First-principles data

low-density a-InGaZnO4 (ρ = 5.53 g/cm³), O atom (bonded to 1 Ga and 2 Zn; 3.78 Å from the defect) at interstitial H (charge -1; as H on metal; nearest metals Zn at 1.7 Å, Zn at 1.9 Å, Zn at 2.1 Å, Ga at 2.7 Å and Zn at 2.7 Å)
functional: DFT (r2SCAN)
remark: not checked against measurements; a learned potential made the glass; usually not the lowest form at this charge; without the cell's charged background, about 0.2 eV higher per unit of positive charge; with the core hole its sign may differ
initial-state O 1s binding-energy shift (relative to its element's mean in the defect-free film): -0.33 eV
initial-state O 1s binding-energy shift (relative to the same atom without the defect): -0.14 eV